* pyroxmangite (manganese(II) metasilicate): r2SCAN+U net magnetic moment per magnetic atom with unconstrained spin directions 0.00 μ_B
* cubic ScFe [Fd-3m]: DFT (r2SCAN) V/N 17.4 Å3/atom
* ScTa2Os4IrB2 [P4/mbm]: DFT (r2SCAN) K_0 291 GPa
* monoclinic MgGaAt5 [C2/m]: r2SCAN+rVV10 V/N 40.8 Å3/atom
* orthorhombic CoNiSi [Pnma]: DFT (r2SCAN) computed electronic band gap 0.00 eV
* tetragonal HfZrWAu [P4/nmm]: DFT (r2SCAN) G 48 GPa, Young's modulus E 131 GPa
* orthorhombic ScNiAl2 [Cmcm]: DFT (r2SCAN) V/N 15.7 Å3/atom
* SrCo2NbN3 [Cmcm]: DFT (r2SCAN) (remark: the magnetic order is undecided) maximum atomic magnetic moment μ_max 1.86 μ_B, saturation magnetisation μ_0M_s 0.00 T, magnitude of the spin polarisation of the Fermi-level density of states 0.00 %, E(lowest non-FM order) − E(FM) 0.0 meV per magnetic atom
* CaMn2F6 [P-3m1]: r2SCAN+U heat of formation -3.36 eV per atom
* cubic Li3Hg3InSb4 [P-43m]: r2SCAN+rVV10 net magnetic moment μ 0.00 μ_B/atom
* TiVWB3 [Pmn21]: DFT (r2SCAN) net magnetic moment μ 0.00 μ_B/atom
* trigonal NdHfAl2 [P-3m1]: DFT (r2SCAN) V/N 22.2 Å3/atom